Computed values

Rh(CO)4_ads → Rh(CO)3_ads + CO_ads on the Rh(111) slab (areal density of preadsorbed CO = 4.0 nm⁻²), slab area 1.01 × 10⁻¹⁴ cm² per cell by rev-vdW-DF2 => transition-state Rh–O bond length for the bond being broken 3.02 Å, magnitude of the TS imaginary frequency with the slab atoms held fixed 69 cm-1, q_ads(TS), net Bader charge -0.33 e, ΔZPE‡ (forward) -0.02 eV